When LaCu4P3 (No. 123) is calculated with r2SCAN meta-GGA, the shear elastic modulus is 45.5 GPa, the Young's modulus is 120 GPa, the Poisson coefficient is 0.32, the volumetric mass density is 6.39 g/cc, the bulk modulus of elasticity is 108 GPa and the universal anisotropy index A^U is 0.62. We ran r2SCAN+rVV10 on C8H24Cl2N2O (No. 15) and found that its shear elastic modulus is 5.0 GPa, its Young's modulus is 13.4 GPa, its Poisson coefficient is 0.35, its volumetric mass density is 1.26 g/cc, its bulk modulus of elasticity is 13.9 GPa and its universal anisotropy index A^U is 5.0. We ran r2SCAN meta-GGA on Zr2N2Te (No. 194) and found that its shear elastic modulus is 66.0 GPa, its Young's modulus is 171 GPa, its Poisson coefficient is 0.30, its volumetric mass density is 6.70 g/cc, its bulk modulus of elasticity is 140 GPa and its universal anisotropy index A^U is 0.12. When Sr3MoN4 (Pbca) is calculated with r2SCAN meta-GGA, the shear elastic modulus is 32.1 GPa, the Young's modulus is 83.3 GPa, the Poisson coefficient is 0.30, the volumetric mass density is 4.67 g/cc, the bulk modulus of elasticity is 66.9 GPa and the universal anisotropy index A^U is 0.41.